Computed values

single N-for-O substitution in an amorphous oxide with cation composition In:Ga:Zn = 3:2:1, 3-fold O site, pre-defect distances 1.85/1.88 Å to Ga and 2.20 Å to In by DFT-r2SCAN (remark: a learned potential made the glass; not checked against measurements, and a related check on crystals missed; a single hole may be bound too weakly; one site in one model) -> effective Hubbard correlation energy U of the defect 0.60 eV